Compound	Symmetry	Method	Bulk modulus [GPa]
orthorhombic CeRu2B	No. 62	DFT-r2SCAN	142
trigonal LaCuZnP2	No. 156	DFT-r2SCAN	90